At the LAK on r2SCAN geometries level, an O atom (bonded to 1 In, 1 Ga and 1 Zn; to 2 In and 1 Zn without the defect; 3.87 Å from the defect) at interstitial H (charge -1; as a hydroxyl; nearest metals Ga at 2.5 Å, Zn at 2.5 Å, Ga at 2.9 Å, Zn at 2.9 Å and Zn at 3.2 Å) in underdense amorphous InGaZnO$_{4}$ of density 4.75 g/cm³ (remark: such values missed their lab check; a learned potential made the glass; metals trap two of the electrons, and in HSE06 such forms are almost never as stable as charge +1; includes a lasting rearrangement of the glass) shows a ¹⁷O NMR quadrupolar coupling parameter C_Q of 4.72 MHz.